DFT results

| compound | space group | method | formation energy [eV per atom] |
|---|---|---|---|
| monoclinic Mo<sub>3</sub>NbTiTa | P2<sub>1</sub>/m, monoclinic | PET-MAD-S 1.6 (machine-learned potential) | -0.10 |
| hexagonal Co<sub>6</sub>CrV | P-6m2, hexagonal | PET-OMat-S (machine-learned potential) | -0.09 |